First-principles data

Mg3SSe2 [Immm], -2% biaxial strain in the (001) plane | DFT (PBEsol) | computed lowest direct bandgap: 1.786 eV
NbWSe2Te2 [P3m1] | r2SCAN+rVV10 | lowest q = 0 optical phonon frequency ν_opt (minus sign if imaginary): 20.18 cm⁻¹
wurtzite BP, +1.5% biaxial strain in the (11-20) plane | DFT (PBEsol) | lowest q = 0 optical phonon frequency ν_opt (minus sign if imaginary): 212.5 cm⁻¹
Pb2CdS2Te [Cm] | DFT-LDA | computed band-gap energy: 0.19 eV
CuGaSeTe [I212121] | vdW-DF3-opt2 | E_form: -0.31 eV atom⁻¹
tetragonal RbCl2F [P4/mmm] | PET-MAD-S 1.6+D3(BJ) (machine-learned potential) | E_form: -1.61 eV atom⁻¹
orthorhombic Nb3Ti2Mo [Amm2] | DFT (PBEsol) (remark: without LO-TO splitting) | highest optical phonon frequency at Γ: 224 cm⁻¹
rhombohedral ordered In0.75Al0.25P0.75Sb0.25 [R3m] | GFN1-xTB (tight binding) | lowest q = 0 optical phonon frequency ν_opt (minus sign if imaginary): -63.69 cm⁻¹
tetragonal ordered TiCd0.75Hg0.25 [I4/mmm] | DFT (PBEsol) | single-crystal elastic constant C13: 88.44 GPa | single-crystal elastic constant C33: 144.9 GPa | single-crystal elastic constant C44: 88.13 GPa | largest local spin magnetic moment μ_spin: 0.608 μ_B | Poisson's ratio (Hill): 0.295 | v_L (polycrystal): 4.458 km/s
monoclinic Mg2BN2I [C2/c] | DFT (PBEsol) | transverse wave speed c_T in a polycrystalline solid: 3.018 km/s | θ_D from elastic constants: 395.8 K
rhombohedral ordered Ga0.25Al0.75As0.75Sb0.25 [R3m] | DFT (PBEsol) | transverse wave speed c_T in a polycrystalline solid: 2.945 km/s | θ_D from elastic constants: 336.7 K
hexagonal Y2ScAl6 [P6/mmm] | DFT-LDA | density of states within about 0.2 eV of the Fermi energy: 0.385 states/eV per atom
Cs2AgAuTe2 [P-6m2], +0.5% uniaxial strain along [0001] | HSE06 hybrid DFT | cell volume per atom: 37.5 A^3/atom
rhombohedral In3Al2N3Sb2 [R3m] | DFT (PBEsol) | lowest q = 0 optical phonon frequency ν_opt (minus sign if imaginary): 12.34 cm⁻¹
CdZn5Te6 [R3m] | r2SCAN meta-GGA | lowest q = 0 optical phonon frequency ν_opt (minus sign if imaginary): 23.57 cm⁻¹ | direction-averaged lattice contribution to the thermal conductivity at 300 K: 7.186 W m-1 K-1 | κ_ph(300 K) perpendicular to the c axis: 8.161 W m-1 K-1 | c-axis component of the lattice thermal conductivity tensor at 300 K: 5.236 W m-1 K-1 | lattice thermal conductivity (κ_xx + κ_yy + κ_zz)/3 at 300 K with one isotope per element: 7.385 W m-1 K-1
monoclinic Cd2Sn2AsBiSb2 [C2] | DFT (PBEsol) (remark: without LO-TO splitting) | highest optical phonon frequency at Γ: 203 cm⁻¹